crystal & space group & system & functional & remark & result \\
\hline
HgInGaTe$_4$ & Ama2 & - & PBEsol & - & formation energy per atom -0.24 eV/atom \\
Mn$_4$Sb$_2$Sn$_2$O$_{13}$ & P1 & - & r2SCAN & - & largest local spin magnetic moment μ$_{spin}$ 4.530 μ_B \\
cation-ordered wurtzite Zn$_3$WN$_4$ & - & biaxial ε$_∥$ = -3.6%, (100) plane & PBE0@PBE & - & calculated smallest direct gap 4.945 eV \\
Ca2TiSnO6 & P4/mmm & - & PBEsol & doubtful & harmonic mean of the directional hole effective masses 1.136 mₑ \\
MnI$_2$ & - & 2D slab, uniaxial ε = +2% along the shortest lattice translation & PBEsol & - & VBM depth below vacuum 5.47 eV \\
β-quartz GeO$_2$ & P6$_2$22 & - & PBE & - & electron effective mass m* 0.38 mₑ \\
Ga$_2$CS & R3m & +2% uniaxial strain parallel to [0001] & PBE & - & lowest optical-branch frequency at the BZ center (negative for an imaginary mode) 100.4 cm⁻¹ \\
Sc$_3$InN$_4$ & P2$_1$/m & uniaxially strained by +1.5% along [100], zero transverse strain & r2SCAN & - & mean nearest-neighbour distance 2.254 Å; shortest In nearest-neighbour distance 2.316 Å; longest In bond length in the first coordination shell 2.367 Å \\